Relaxed structures from a DFT study of these cases:
- C on O's site with added H near the interface of amorphous Al2O3 on amorphous InGaZnO4
- C on O's site near the interface of amorphous Al2O3 on amorphous InGaZnO4

They can include metastable forms and reference structures, such as a clean host or a free molecule. Learned potentials proposed many of the starting structures, and made any amorphous part.

A periodic cell (Al52CGa20HIn20O157Zn20, charge +3), relaxed in r2SCAN:
271
Lattice="11 0 0 0 11 0 0 0 25.6374" pbc="T T T"
O 7.468 9.372 0.182
O 0.511 10.073 0.212
In 2.418 3.883 0.445
In 9.45 9.686 0.564
Zn 3.426 0.567 0.733
O 5.722 7.059 0.661
Zn 6.351 10.716 0.812
Ga 5.573 5.155 1.038
In 3.61 7.457 1.038
O 5.773 3.103 1.134
O 3.737 5.32 1.248
O 1.435 7.775 1.162
O 9.062 4.104 1.253
In 0.06 6.239 1.454
O 10.928 1.166 1.602
Zn 10.681 3.071 1.568
O 3.421 9.799 1.564
O 2.921 2.202 1.678
Zn 1.544 9.604 1.885
O 0.84 4.436 2.312
O 5.723 0.244 2.485
O 9.205 6.594 2.499
O 8.936 10.37 2.489
Ga 6.03 2.077 2.595
O 6.323 5.343 2.829
Zn 8.265 4.858 2.86
O 4.308 7.649 3.05
Ga 10.409 0.279 3.128
H 8.431 8.336 3.192
O 7.664 1.806 3.361
Ga 2.95 2.048 3.482
O 0.515 9.748 3.525
In 4.322 9.83 3.512
C 9.009 7.49 3.572
O 1.003 6.766 3.698
O 4.767 2.606 3.885
Ga 1.356 4.871 4.028
O 2.985 0.348 4.104
Zn 4.97 4.621 4.084
In 6.098 7.201 4.126
In 7.5 10.759 4.133
Zn 2.856 7.155 4.245
Ga 10.773 8.097 4.238
O 9.291 4.213 4.382
O 6.138 9.25 4.377
O 1.813 3.03 4.505
O 3.221 5.253 4.621
O 8.173 6.915 4.634
O 10.378 1.252 4.665
Zn 8.697 2.42 4.798
Zn 1.726 10.239 5.046
O 3.074 8.825 5.156
O 6.302 4.089 5.494
Ga 5.6 2.372 5.648
Zn 0.171 2.904 5.695
O 8.852 10.066 5.654
O 6.69 0.933 5.817
O 0.793 4.914 5.881
In 8.364 5.042 5.996
O 5.34 6.778 6.077
O 10.961 8.296 6.053
In 2.744 4.072 6.426
O 4.022 2.289 6.588
O 9.404 2.542 6.721
In 9.983 0.446 6.8
Zn 0.401 6.514 6.826
O 1.052 10.753 6.785
In 4.126 8.256 6.906
In 8.881 8.378 6.915
Zn 2.675 0.922 7.169
O 1.386 2.611 7.271
O 9.431 6.349 7.324
O 4.325 10.373 7.281
Zn 5.717 5.418 7.47
O 1.97 7.519 7.615
In 6.465 10.846 7.658
O 7.481 4.507 7.81
O 7.062 8.8 7.832
Ga 0.968 9.124 7.762
O 4.053 4.498 7.984
O 8.49 0.378 8.321
O 6.079 1.907 8.501
In 8.101 2.577 8.481
Ga 4.399 2.722 8.566
O 10.273 8.942 8.562
In 0.386 3.09 9.034
O 4.311 8.291 9.03
O 3.343 1.165 9.079
Zn 8.554 5.566 9.059
Ga 3.954 10.188 9.165
O 10.972 1.045 9.262
O 2.055 9.704 9.262
O 6.01 6.099 9.356
O 9.518 3.838 9.565
Zn 2.376 7.544 9.575
In 6.37 8.174 9.725
O 5.718 10.443 9.843
Zn 1.651 0.434 10.018
O 1.867 3.947 10.09
O 8.411 7.104 10.233
Ga 10.102 7.935 10.151
In 9.414 0.19 10.356
O 4.622 3.391 10.393
Ga 4.798 5.268 10.444
O 0.578 6.907 10.387
Zn 6.057 1.344 10.515
O 7.967 1.744 10.556
O 3.281 6.373 10.806
Ga 2.987 2.957 11.27
O 9.797 9.379 11.29
O 2.127 1.378 11.597
In 9.157 2.998 11.72
In 1.314 5.349 11.675
O 3.404 9.337 11.814
Zn 7.571 6.372 12.008
Ga 4.256 7.511 12.011
O 5.928 8.486 11.96
O 5.484 5.934 12.106
O 5.181 1.247 12.22
O 10.105 1.016 12.306
O 10.986 3.683 12.255
Zn 5.009 10.342 12.334
O 8.133 4.628 12.438
O 2.887 4.157 12.626
Ga 0.863 1.226 12.911
Ga 9.811 8.966 13.092
O 8.31 7.809 13.243
Ga 2.276 9.105 13.286
O 0.531 8.261 13.404
Zn 4.392 4.885 13.486
O 3.237 7.344 13.506
Ga 5.963 2.001 13.669
O 7.841 2.169 13.698
O 0.609 5.59 13.67
Ga 6.687 8.47 13.798
O 1.462 10.737 13.827
O 5.904 3.797 14.02
Al 0.025 3.982 14.075
Al 7.729 4.092 14.073
O 6.232 10.222 14.057
O 0.699 2.335 14.343
O 9.505 10.034 14.551
Al 0.626 6.987 14.652
In 9.294 1.136 14.85
O 9.39 3.803 14.862
O 7.434 5.61 15.048
O 3.055 9.245 15.086
O 5.711 7.633 15.231
O 4.108 5.7 15.349
Al 3.611 7.523 15.324
O 5.318 1.466 15.359
O 10.171 7.269 15.588
Al 1.863 10.444 15.581
Al 6.156 10.941 15.672
O 3.015 3.378 15.768
O 1.949 6.779 15.753
Al 5.803 5.728 15.854
O 0.632 4.234 16.019
Al 9.789 9.016 16.014
Al 1.345 2.493 16.067
Al 2.421 5.039 16.05
Al 8.618 6.517 16.053
O 7.801 0.317 16.237
O 2.18 0.976 16.288
O 8.155 8.289 16.332
Al 4.562 2.775 16.375
O 0.414 9.688 16.374
O 10.477 1.88 16.556
Al 9.779 3.598 16.696
O 5.707 4.123 16.784
O 5.497 9.773 16.804
Al 6.488 8.249 16.936
O 8.04 2.817 17.241
O 8.909 5.169 17.2
O 3.933 7.677 17.274
O 6.643 6.414 17.38
Al 7.257 4.336 17.62
O 2.68 10.168 17.731
Al 7.859 1.162 17.792
O 2.47 5.205 17.822
Al 4.144 9.324 17.837
O 4.239 1.924 17.878
Al 2.583 1.039 18.126
O 1.497 2.577 18.054
Al 0.942 9.59 18.091
Al 2.697 6.874 18.296
O 10.282 3.533 18.537
Al 10.837 1.795 18.639
O 1.341 7.945 18.567
O 10.163 9.096 18.603
O 6.443 0.536 18.671
Al 1.142 4.3 18.655
O 6.737 8.519 18.718
O 9.263 0.83 18.802
O 0.811 0.216 18.861
O 0.106 5.735 18.993
Al 7.195 6.811 19.146
O 7.453 4.715 19.342
Al 9.437 5.049 19.284
Al 10.677 7.445 19.309
Al 5.036 1.492 19.413
O 8.923 6.827 19.378
O 4.533 9.346 19.628
Al 9.442 10.305 19.671
Al 6.355 9.973 19.789
O 3.33 0.86 19.866
O 3.471 6.73 19.893
O 1.918 4.227 20.311
O 5.94 6.391 20.338
O 5.885 2.807 20.385
O 0.402 1.942 20.49
O 7.959 10.145 20.536
Al 6.087 4.626 20.715
Al 4.819 7.761 20.701
Al 0.899 0.226 20.751
O 5.54 0.329 20.919
O 1.995 9.786 20.881
Al 3.697 10.434 20.944
Al 2.961 5.476 21.014
O 0.071 7.49 21.042
O 9.709 4.719 21.067
O 10.382 10.383 21.123
Al 1.311 3.033 21.468
O 6.168 8.742 21.483
O 4.371 4.577 21.648
Al 6.446 1.688 21.695
Al 1.644 8.171 21.767
Al 0.112 5.793 21.854
O 3.603 8.286 21.967
O 1.891 6.332 22.105
Al 7.597 9.489 22.122
O 8.156 2.107 22.183
Al 8.71 3.859 22.229
O 7.127 4.712 22.228
O 2.708 2.394 22.398
O 0.913 0.457 22.624
O 0.614 4.086 22.648
O 3.806 10.879 22.779
Al 4.1 3.34 22.892
Al 10.61 10.162 22.875
O 9.061 9.009 23.018
O 5.536 2.285 23.111
O 7.034 10.954 23.133
Al 2.438 0.872 23.287
O 0.76 8.822 23.313
O 10.251 6.064 23.384
Al 6.582 5.694 23.602
O 5.086 6.484 23.579
Al 4.116 7.893 23.585
Al 8.311 1.149 23.726
Al 5.298 10.742 23.715
O 9.228 3.777 23.946
Al 9.383 7.456 23.869
Al 10.948 4.347 24.24
O 7.665 7.023 24.16
O 9.819 0.328 24.293
O 5.343 9.057 24.264
O 3.988 3.409 24.665
O 2.836 8.012 24.757
O 2.14 0.859 24.976
Al 5.589 2.515 25.019
O 6.578 4.583 25.022
Al 1.081 8.406 25.046
O 7.462 1.939 25.067
Al 6.54 8.033 25.121
O 5.13 0.702 25.234
O 0.369 2.797 25.267
Ga 8.145 3.631 25.434
O 0.918 5.298 25.396
O 10.214 7.851 25.409
Al 0.419 0.966 25.453

A periodic cell (Al52CGa20HIn20O157Zn20, charge -1), relaxed in r2SCAN:
271
Lattice="11 0 0 0 11 0 0 0 25.6374" pbc="T T T"
O 7.614 9.51 0.176
O 0.299 9.919 0.238
Ga 8.27 3.654 0.285
In 2.555 3.97 0.493
O 5.717 7.184 0.64
Zn 7.021 0.259 0.748
Zn 3.561 0.528 0.696
O 8.929 5.237 0.948
Ga 5.721 5.3 1.078
In 3.578 7.505 1.102
O 1.391 7.699 1.141
In 9.429 9.067 1.083
O 5.897 3.218 1.176
In 10.857 6.182 1.165
O 3.861 5.377 1.31
O 3.098 2.223 1.63
O 9.078 2.632 1.635
O 3.327 9.796 1.608
O 0.417 0.993 1.747
Zn 10.976 2.92 1.652
Zn 1.441 9.588 1.881
O 0.886 4.529 2.197
O 5.795 0.287 2.341
O 8.741 10.731 2.444
Ga 5.771 2.111 2.577
C 9.459 7.563 2.668
O 6.425 5.54 2.877
Zn 8.53 5.688 2.857
H 8.444 7.875 2.972
Ga 10.364 0.316 3.081
O 4.323 7.684 3.108
Ga 2.834 2.046 3.426
Zn 8.824 2.831 3.53
In 4.296 9.876 3.486
O 0.426 9.793 3.553
O 1.092 6.789 3.842
O 7.114 2.086 3.853
O 4.582 2.706 3.889
Zn 5.001 4.7 3.977
Ga 1.341 4.928 3.973
Ga 10.695 8.02 4.075
O 2.96 0.39 4.152
In 7.399 10.918 4.162
O 1.618 3.029 4.339
O 9.312 4.503 4.292
Zn 2.917 7.144 4.341
In 6.057 7.303 4.333
O 6.062 9.373 4.435
O 10.098 1.469 4.505
O 3.216 5.184 4.569
Zn 1.647 10.244 5.031
O 3.006 8.886 5.158
O 7.834 6.916 5.28
Ga 5.713 2.413 5.497
O 8.774 10.053 5.527
Zn 0.101 2.974 5.636
O 6.154 4.227 5.565
O 0.843 4.896 5.899
O 10.735 8.211 5.929
O 6.578 0.88 5.963
In 8.278 4.989 6.004
O 4.992 6.816 6.133
In 2.793 4.037 6.366
In 9.785 0.553 6.497
O 4.133 2.314 6.589
In 8.695 8.253 6.708
O 0.853 10.775 6.739
Zn 0.311 6.51 6.752
O 9.718 2.637 7.042
In 3.873 8.3 6.979
Zn 2.714 0.922 7.112
O 1.482 2.529 7.164
Zn 5.634 5.388 7.361
O 4.157 10.401 7.35
O 9.461 6.274 7.451
O 1.784 7.636 7.63
In 6.335 10.834 7.705
O 7.42 4.432 7.832
Ga 0.773 9.222 7.782
O 7.041 8.845 7.884
O 3.98 4.5 8.041
O 8.429 0.422 8.154
In 8.076 2.553 8.522
Ga 4.388 2.704 8.543
O 10.1 9.034 8.623
O 6.059 1.878 8.653
In 0.237 3.046 8.782
O 3.29 1.176 9.125
Zn 8.551 5.501 9.051
O 4.184 8.332 9.096
Ga 3.843 10.223 9.247
O 5.898 6.113 9.257
O 1.911 9.746 9.293
O 10.907 1.136 9.571
Zn 2.226 7.63 9.606
O 9.439 3.796 9.663
In 6.283 8.137 9.692
O 5.644 10.416 9.891
O 1.685 3.878 10.005
In 9.331 10.919 9.998
Zn 1.598 0.481 10.09
Ga 9.975 7.889 10.132
O 8.306 7.052 10.244
Ga 4.66 5.268 10.301
O 4.531 3.398 10.379
O 0.474 6.917 10.398
Zn 6.079 1.312 10.57
O 8.038 1.505 10.599
O 3.175 6.388 10.76
Ga 2.87 2.967 11.177
O 9.743 9.358 11.3
In 1.21 5.303 11.59
O 2.159 1.36 11.68
In 9.204 2.834 11.709
O 3.376 9.34 11.805
O 5.421 5.904 11.995
Zn 7.515 6.252 11.967
Ga 4.211 7.483 11.96
O 5.89 8.458 11.961
O 5.19 1.223 12.253
O 10.964 3.659 12.261
Zn 5.025 10.315 12.304
O 8.117 4.511 12.391
O 2.837 4.195 12.527
O 10.113 1.05 12.76
Ga 0.936 1.248 13.032
Ga 9.796 8.922 13.096
O 8.302 7.731 13.216
Ga 2.298 9.113 13.312
Zn 4.354 4.867 13.408
O 0.551 8.269 13.409
O 3.261 7.346 13.503
O 0.609 5.596 13.639
Ga 5.922 2.021 13.695
O 7.776 2.163 13.775
Ga 6.691 8.428 13.76
O 1.534 10.738 13.91
O 5.873 3.829 14.023
Al 0.075 3.978 14.048
Al 7.757 4.037 14.05
O 6.26 10.183 14.049
O 1.002 2.495 14.335
Al 0.665 6.973 14.635
O 9.495 9.919 14.59
In 9.312 1.054 14.777
O 9.449 3.789 14.832
O 7.477 5.563 15.027
O 3.127 9.225 15.101
O 5.746 7.594 15.215
O 4.134 5.686 15.333
Al 3.658 7.499 15.318
O 5.322 1.434 15.385
O 10.22 7.223 15.598
Al 1.957 10.427 15.649
O 1.986 6.771 15.742
Al 6.194 10.912 15.658
O 3.083 3.392 15.835
Al 5.836 5.67 15.812
Al 8.657 6.475 16.034
Al 1.42 2.51 16.081
O 0.678 4.256 16.085
Al 2.463 5.043 16.08
Al 9.843 8.961 16.052
O 7.835 0.29 16.217
O 2.256 0.986 16.314
Al 4.604 2.746 16.417
O 8.201 8.228 16.355
O 0.477 9.654 16.377
O 10.543 1.861 16.466
Al 9.833 3.564 16.656
O 5.753 4.087 16.775
O 5.541 9.735 16.787
Al 6.525 8.203 16.925
O 8.081 2.791 17.229
O 8.936 5.132 17.183
O 3.974 7.652 17.292
O 6.657 6.376 17.358
Al 7.292 4.308 17.616
O 2.74 10.149 17.702
Al 7.904 1.136 17.77
Al 4.205 9.299 17.849
O 4.298 1.923 17.933
O 2.536 5.205 17.855
O 1.549 2.575 18.061
Al 0.995 9.573 18.091
Al 2.638 1.041 18.151
Al 2.749 6.869 18.338
O 10.322 3.503 18.489
O 6.489 0.52 18.641
Al 10.892 1.784 18.638
Al 1.163 4.301 18.634
O 1.384 7.935 18.562
O 10.2 9.086 18.574
O 6.761 8.491 18.705
O 0.88 0.205 18.826
O 9.33 0.804 18.752
O 0.122 5.74 18.877
Al 7.213 6.775 19.139
Al 9.467 5.032 19.215
O 7.479 4.724 19.326
O 8.949 6.819 19.335
Al 10.703 7.427 19.28
Al 5.119 1.496 19.473
O 4.566 9.331 19.631
Al 9.488 10.298 19.664
Al 6.392 9.954 19.792
O 3.341 0.87 19.895
O 3.466 6.739 19.955
O 1.878 4.249 20.343
O 5.953 6.376 20.332
O 0.454 1.921 20.443
O 5.984 2.791 20.444
O 8 10.173 20.513
Al 0.99 0.205 20.719
Al 6.155 4.611 20.779
Al 4.859 7.753 20.753
O 2.067 9.75 20.833
O 5.574 0.337 20.876
O 9.795 4.676 20.938
O 0.117 7.461 21.007
Al 3.764 10.448 20.963
Al 2.957 5.471 21.064
O 10.456 10.38 21.088
Al 1.307 2.999 21.48
O 6.222 8.763 21.451
O 4.384 4.561 21.624
Al 6.592 1.647 21.813
Al 0.075 5.764 21.824
Al 1.673 8.176 21.775
O 3.631 8.277 22.006
Al 7.602 9.609 22.142
O 8.257 2.32 22.213
O 1.847 6.29 22.164
O 7.189 4.85 22.284
Al 8.867 4.184 22.38
O 1.025 0.479 22.526
O 2.71 2.45 22.481
O 0.487 3.996 22.651
O 3.886 10.932 22.772
Al 4.147 3.369 22.917
Al 10.629 10.242 22.877
O 6.996 0.099 23.008
O 9.077 9.062 22.973
O 5.611 2.393 23.122
O 9.771 5.915 23.068
Al 2.488 0.861 23.314
O 0.809 8.882 23.266
O 5.029 6.446 23.542
Al 4.157 7.918 23.639
Al 6.575 5.754 23.698
Al 9.286 7.445 23.749
Al 8.711 1.697 23.831
Al 5.366 10.835 23.772
O 9.319 3.503 24.146
O 10.012 0.522 24.167
O 7.584 7.156 24.189
Al 0.086 3.943 24.339
O 5.378 9.122 24.255
O 4.041 3.469 24.681
O 2.845 8.037 24.775
O 2.163 0.559 24.975
Al 5.707 2.656 25.02
O 6.638 4.57 25.049
Al 1.056 8.389 25.012
O 5.209 0.824 25.245
O 7.521 1.943 25.161
O 0.97 5.156 25.235
O 10.327 7.648 25.154
Al 6.59 8.234 25.21
O 0.568 2.583 25.352
Al 0.458 0.748 25.524

A periodic cell (Al52CGa20HIn20O157Zn20, charge -1), relaxed in r2SCAN:
271
Lattice="11 0 0 0 11 0 0 0 25.6374" pbc="T T T"
O 7.581 9.506 0.207
Ga 8.226 3.598 0.298
O 0.237 9.923 0.27
In 2.521 3.974 0.504
O 5.686 7.179 0.607
Zn 6.943 0.251 0.683
Zn 3.532 0.552 0.673
O 8.88 5.186 0.875
Ga 5.684 5.298 1.037
In 3.557 7.519 1.063
O 1.424 7.726 1.138
O 5.945 3.226 1.177
In 10.864 6.196 1.243
In 9.303 8.964 1.248
O 3.838 5.383 1.297
O 3.129 2.236 1.632
O 9.067 2.584 1.646
O 3.331 9.835 1.593
Zn 10.956 2.923 1.652
O 0.448 1.003 1.775
Zn 1.438 9.614 1.845
O 0.933 4.481 2.223
O 5.81 0.295 2.328
O 8.784 10.703 2.538
Ga 5.813 2.111 2.577
Zn 8.448 5.708 2.718
C 9.522 7.393 2.701
O 6.381 5.557 2.862
Ga 10.412 0.311 3.109
O 4.33 7.728 3.059
Ga 2.875 2.038 3.422
In 4.33 9.912 3.447
Zn 8.85 2.823 3.536
O 0.468 9.775 3.559
O 7.138 2.071 3.875
O 4.626 2.701 3.895
O 1.197 6.769 3.886
Zn 5.035 4.684 4.002
Ga 1.406 4.915 3.979
Ga 10.783 7.983 4.024
O 2.998 0.395 4.177
In 6.072 7.336 4.206
In 7.456 10.909 4.209
O 9.268 4.526 4.25
Zn 2.996 7.154 4.347
O 1.712 3.029 4.39
H 8.554 7.164 4.41
O 6.087 9.387 4.426
O 10.144 1.468 4.543
O 3.276 5.197 4.614
Zn 1.693 10.212 5.027
O 7.939 7.011 5.197
O 3.085 8.89 5.171
Ga 5.771 2.404 5.497
Zn 0.153 2.938 5.635
O 6.223 4.225 5.569
O 8.807 10.07 5.627
O 0.852 4.865 5.9
O 10.791 8.2 5.901
O 6.665 0.9 6.011
In 8.349 4.919 6.016
O 5.167 6.846 6.097
In 2.818 4.009 6.363
In 9.843 0.565 6.57
O 4.182 2.306 6.588
Zn 0.368 6.51 6.706
O 0.916 10.766 6.743
In 8.82 8.313 6.827
In 3.992 8.297 6.957
Zn 2.768 0.905 7.093
O 9.733 2.664 7.052
O 1.513 2.51 7.181
Zn 5.675 5.382 7.354
O 9.467 6.269 7.403
O 4.236 10.399 7.354
O 1.858 7.615 7.607
In 6.404 10.836 7.74
O 7.456 4.439 7.84
Ga 0.855 9.203 7.769
O 7.082 8.83 7.899
O 4.02 4.503 8.026
O 8.488 0.418 8.248
In 8.102 2.559 8.546
Ga 4.418 2.705 8.536
O 10.174 8.983 8.588
O 6.09 1.887 8.666
In 0.269 3.065 8.787
Zn 8.579 5.52 9.049
O 3.331 1.17 9.115
O 4.239 8.321 9.081
Ga 3.889 10.213 9.238
O 5.941 6.106 9.264
O 1.966 9.735 9.287
O 10.948 1.133 9.534
Zn 2.276 7.601 9.575
O 9.473 3.819 9.67
In 6.321 8.134 9.709
O 5.678 10.42 9.912
O 1.709 3.898 10.011
Zn 1.643 0.483 10.059
Ga 10.023 7.906 10.134
In 9.361 0.021 10.153
O 8.351 7.066 10.244
Ga 4.697 5.269 10.307
O 4.548 3.399 10.379
O 0.514 6.923 10.399
Zn 6.065 1.344 10.581
O 8.023 1.581 10.636
O 3.209 6.386 10.757
Ga 2.885 2.977 11.181
O 9.774 9.365 11.305
In 1.23 5.316 11.605
O 2.164 1.368 11.663
In 9.211 2.9 11.724
O 3.396 9.338 11.807
O 5.441 5.908 12.003
Zn 7.529 6.285 11.974
Ga 4.227 7.486 11.965
O 5.911 8.455 11.966
O 5.185 1.23 12.263
O 10.99 3.663 12.275
Zn 5.039 10.318 12.302
O 8.123 4.548 12.406
O 2.847 4.197 12.539
O 10.105 1.034 12.69
Ga 0.93 1.248 13.006
Ga 9.809 8.928 13.109
O 8.31 7.751 13.219
Ga 2.304 9.114 13.307
Zn 4.362 4.878 13.415
O 0.556 8.272 13.413
O 3.264 7.344 13.499
O 0.6 5.609 13.64
Ga 5.928 2.025 13.702
O 7.784 2.175 13.769
Ga 6.696 8.436 13.775
O 1.531 10.741 13.894
O 5.878 3.832 14.023
O 6.261 10.191 14.049
Al 0.084 3.989 14.071
Al 7.752 4.054 14.057
O 0.967 2.469 14.333
Al 0.655 6.981 14.646
O 9.5 9.935 14.595
In 9.315 1.063 14.765
O 9.441 3.798 14.83
O 7.468 5.58 15.026
O 3.119 9.228 15.095
O 5.736 7.601 15.214
O 4.129 5.688 15.335
Al 3.651 7.503 15.318
O 5.32 1.441 15.388
O 10.21 7.237 15.607
Al 1.948 10.431 15.639
O 1.983 6.774 15.74
Al 6.187 10.917 15.661
O 3.073 3.393 15.825
Al 5.83 5.679 15.818
O 0.673 4.259 16.049
Al 8.645 6.487 16.041
Al 1.407 2.509 16.077
Al 2.457 5.045 16.078
Al 9.832 8.976 16.072
O 7.83 0.295 16.212
O 2.245 0.988 16.31
O 8.184 8.242 16.345
Al 4.591 2.75 16.419
O 0.472 9.662 16.372
O 10.527 1.866 16.461
Al 9.809 3.564 16.656
O 5.742 4.093 16.775
O 5.526 9.739 16.782
Al 6.512 8.211 16.928
O 8.066 2.794 17.223
O 8.921 5.134 17.178
O 3.962 7.654 17.291
O 6.649 6.384 17.356
Al 7.28 4.309 17.62
O 2.727 10.151 17.696
Al 7.886 1.138 17.767
Al 4.19 9.302 17.846
O 4.277 1.928 17.931
O 2.519 5.206 17.853
O 1.532 2.583 18.054
Al 0.987 9.581 18.089
Al 2.621 1.042 18.152
Al 2.734 6.871 18.34
O 10.306 3.508 18.483
O 6.469 0.523 18.633
Al 10.873 1.789 18.639
Al 1.15 4.305 18.645
O 1.367 7.938 18.554
O 10.18 9.091 18.552
O 9.313 0.807 18.747
O 6.749 8.496 18.702
O 0.863 0.214 18.819
O 0.104 5.743 18.864
Al 7.198 6.781 19.141
Al 9.454 5.035 19.221
O 7.47 4.727 19.326
O 8.935 6.823 19.329
Al 10.689 7.429 19.273
Al 5.094 1.492 19.472
O 4.548 9.33 19.624
Al 9.465 10.297 19.655
Al 6.37 9.956 19.794
O 3.325 0.861 19.889
O 3.447 6.74 19.959
O 5.93 6.375 20.318
O 0.431 1.932 20.44
O 5.958 2.795 20.43
O 1.851 4.26 20.352
O 7.979 10.175 20.507
Al 0.958 0.213 20.718
Al 6.13 4.611 20.773
Al 4.842 7.752 20.755
O 2.025 9.754 20.816
O 5.555 0.337 20.872
O 9.789 4.679 20.942
O 0.098 7.463 20.999
Al 3.729 10.428 20.965
Al 2.934 5.48 21.075
O 10.428 10.381 21.081
O 6.207 8.762 21.442
Al 1.271 3.012 21.491
O 4.358 4.56 21.623
Al 6.57 1.651 21.8
Al 0.056 5.777 21.842
Al 1.638 8.192 21.78
O 3.61 8.331 21.983
Al 7.583 9.61 22.139
O 8.229 2.325 22.19
O 1.833 6.313 22.171
O 7.166 4.861 22.268
Al 8.842 4.198 22.38
O 0.993 0.482 22.518
O 2.677 2.451 22.475
O 0.482 4.022 22.673
O 3.852 10.945 22.766
Al 4.113 3.365 22.912
Al 10.592 10.244 22.878
O 6.975 0.104 22.999
O 9.049 9.061 22.974
O 5.58 2.392 23.108
O 9.744 5.929 23.07
Al 2.45 0.866 23.313
O 0.768 8.889 23.268
O 5.002 6.489 23.475
Al 4.128 7.956 23.618
Al 6.534 5.771 23.673
Al 8.697 1.705 23.805
Al 9.265 7.452 23.781
Al 5.339 10.857 23.751
O 9.291 3.498 24.12
O 9.985 0.527 24.15
O 7.553 7.16 24.184
O 5.359 9.146 24.245
Al 0.043 3.958 24.359
O 4.002 3.461 24.678
O 2.811 8.067 24.743
O 2.122 0.564 24.972
Al 5.686 2.687 24.998
O 6.549 4.564 25
Al 1.002 8.407 25.03
O 7.498 1.944 25.136
O 5.188 0.843 25.229
O 10.295 7.651 25.186
Al 6.565 8.246 25.197
O 0.926 5.158 25.278
O 0.519 2.579 25.359
Al 0.415 0.735 25.537
